Simulation summary

We ran r2SCAN on HSE06 geometries on the Pt–Sn complex (Pt_Si–Sn_Si) in Si (silicon) (charge +1, spin 1/2, about Cs symmetry, nucleus: Si with 1 Pt at 2.34 Å and 3 Si at 2.34 to 2.39 Å, 4.04 Å from the atom with the most spin, mean of 2 alike) (remark: the isotropic part lacks core polarization) and found that its ²⁹Si a_iso is -15.4 MHz and its axial component b of the ²⁹Si hyperfine tensor (A∥ = a + 2b) is -6.76 MHz.